Calculated properties

With r²SCAN+rVV10, we obtain for La3AsS5Br2 (Cc) an average Bader charge of La of 1.97 e, an average Bader charge of As of 0.81 e, an average Bader charge of S of -1.06 e and an average Bader charge of Br of -0.71 e. With r2SCAN, we obtain for Ba2P2O7 (P1) an average Bader charge of Ba of 1.69 e, an average Bader charge of P of 3.86 e and an average Bader charge of O of -1.59 e. Calculations on the barium copper zirconium selenide Ba2Cu2ZrSe5 (C2/m) with r²SCAN+rVV10 yield an average Bader charge of Ba of 1.43 e, an average Bader charge of Cu of 0.35 e, an average Bader charge of Zr of 2.01 e and an average Bader charge of Se of -1.12 e. With r2SCAN, we obtain for the nickel palladium germanide NiPdGe2 (P2_1/m) an average Bader charge of Ni of -0.13 e, an average Bader charge of Pd of -0.39 e and an average Bader charge of Ge of 0.26 e. Calculations on the potassium thallium nickel fluoride K2TlNiF6 (R-3) with r²SCAN+U yield an average Bader charge of K of 0.90 e, an average Bader charge of Tl of 1.39 e, an average Bader charge of Ni of 1.49 e and an average Bader charge of F of -0.78 e. Calculations on intermetallic CrNi6Ga (P4/mmm) with r2SCAN yield an average Bader charge of Cr of 0.87 e, an average Bader charge of Ni of -0.22 e and an average Bader charge of Ga of 0.43 e. With r2SCAN, we obtain for Ca2Pt6GeAs (Pmmn) an average Bader charge of Ca of 1.50 e, an average Bader charge of Pt of -0.63 e, an average Bader charge of Ge of 0.55 e and an average Bader charge of As of 0.20 e. Calculations on C12H10CoN2O6 (C2/c) with r²SCAN+rVV10 yield an average Bader charge of N of -1.32 e, an average Bader charge of H of 0.32 e, an average Bader charge of Co of 1.43 e, an average Bader charge of C of 0.47 e and an average Bader charge of O of -1.26 e. Calculations on intermetallic Nb6MoRu5 (Immm) with r2SCAN yield an average Bader charge of Nb of 1.06 e, an average Bader charge of Mo of -0.54 e and an average Bader charge of Ru of -1.16 e. Calculations on Cu2SiS3 (Fdd2) with r2SCAN yield an average Bader charge of Cu of 0.55 e, an average Bader charge of Si of 2.56 e and an average Bader charge of S of -1.22 e. With r2SCAN, we obtain for the copper beryllium gallium sulfide CuBe2GaS4 (I-42m) an average Bader charge of Cu of 0.51 e, an average Bader charge of Be of 1.68 e, an average Bader charge of Ga of 1.32 e and an average Bader charge of S of -1.29 e. Calculations on Sc3Zr2 (R-3m) with r2SCAN yield an average Bader charge of Sc of 0.69 e and an average Bader charge of Zr of -1.03 e. Calculations on Sr3Pd7B2 (R-3m) with r2SCAN yield an average Bader charge of Sr of 1.33 e, an average Bader charge of Pd of -0.59 e and an average Bader charge of B of 0.08 e. With r²SCAN+U, we obtain for Cs2PuI2Cl4 (C2/m) an average Bader charge of Cs of 0.88 e, an average Bader charge of Pu of 2.14 e, an average Bader charge of I of -0.57 e and an average Bader charge of Cl of -0.69 e. With r2SCAN, we obtain for the calcium palladium silicide CaPd5Si3 (Pnma) an average Bader charge of Ca of 1.42 e, an average Bader charge of Pd of -0.58 e and an average Bader charge of Si of 0.50 e. Calculations on C32H26N2O2S4 (P-1) with r²SCAN+rVV10 yield an average Bader charge of C of 0.08 e, an average Bader charge of H of 0.04 e, an average Bader charge of O of -1.19 e, an average Bader charge of N of -1.29 e and an average Bader charge of S of 0.30 e. Calculations on the lead gallium fluoride Pb5Ga3F19 (I4cm) with r2SCAN yield an average Bader charge of Pb of 1.65 e, an average Bader charge of Ga of 2.19 e and an average Bader charge of F of -0.78 e. With r²SCAN+U, we obtain for the ytterbium cobalt ruthenium oxide Yb2CoRuO6 (P-1) an average Bader charge of Yb of 2.02 e, an average Bader charge of Co of 1.42 e, an average Bader charge of Ru of 1.97 e and an average Bader charge of O of -1.24 e. Calculations on intermetallic Y2Sc3In4 (Pnma) with r2SCAN yield an average Bader charge of Y of 1.58 e, an average Bader charge of Sc of 1.44 e and an average Bader charge of In of -1.87 e. Calculations on Tl3SbS3 (R3m) with r²SCAN+rVV10 yield an average Bader charge of Tl of 0.55 e, an average Bader charge of Sb of 1.15 e and an average Bader charge of S of -0.94 e. With r2SCAN, we obtain for the palladium copper arsenide Pd4Cu3As (I4/mmm) an average Bader charge of Pd of -0.22 e, an average Bader charge of Cu of 0.25 e and an average Bader charge of As of 0.12 e. Calculations on Rb2ZnCl2F2 (I4/mmm) with r2SCAN yield an average Bader charge of Rb of 0.87 e, an average Bader charge of Zn of 1.37 e, an average Bader charge of Cl of -0.72 e and an average Bader charge of F of -0.83 e. With r²SCAN+U, we obtain for the magnesium zinc cobalt oxide Mg14ZnCoO16 (Pmmm) an average Bader charge of Mg of 1.74 e, an average Bader charge of Zn of 1.30 e, an average Bader charge of Co of 1.32 e and an average Bader charge of O of -1.69 e. With r2SCAN, we obtain for intermetallic MgHfCoNi (F-43m) an average Bader charge of Mg of 1.57 e, an average Bader charge of Hf of 1.33 e, an average Bader charge of Co of -1.33 e and an average Bader charge of Ni of -1.57 e.